DFT results

Formula, Symmetry, System, Method, Remark, Result
Ga2PSb, P-4m2, "+1.5% biaxial strain in the (001) plane, other dimensions held", DFT (PBEsol), -, "energy relative to the unstrained cell 4.454 meV/atom; mean in-plane stress, positive in tension 2.055 GPa"
Ge2NiRu, P2_1, +1.5% biaxial strain in the (010) plane, AM05, doubtful: it includes the strain energy of another functional's geometry, energy relative to the unstrained cell 13.14 meV/atom